N_O-H complex near the a-HfO2/a-InGaZn4O7 interface, within non-crystalline InGaZn4O7, 6.7 Å from interface no. 1
functional: TASK
remark: one site in one model; a metastable level in HSE06; the glass itself may hold the carrier; the passivant doesn't stay bonded at the defect; includes a wider rearrangement of the stack; an unsure charge correction; its depth differs with its charge; the same calculation in HSE06 missed its lab check
transition level above valence band of amorphous InGaZn4O7 (+6/+5): 1.39 eV
transition level above valence band of amorphous InGaZn4O7 (+5/+4): 1.61 eV